Computed values

[r2SCAN+U] ErVO3 (space group Pnma): surface V_O formation energy = 5.25 eV